Simulation summary

[PBEsol on HSE06 geometries] wurtzite AlN [P63mc], Li on Al's site next to O on N's site, charge +1, spin 1, about Cs symmetry, nucleus: N with 3 Al at 1.89 to 1.92 Å and 1 Li at 2.17 Å, with the most spin, mean of 2 alike: isotropic part of the nitrogen-14 hyperfine tensor = 6.18 MHz, nitrogen-14 anisotropic hyperfine parameter (A∥ − a)/2 = 12.6 MHz, e²Qq/h (¹⁴N) = 3.96 MHz, net spin within the atom's Voronoi cell = 0.558 electrons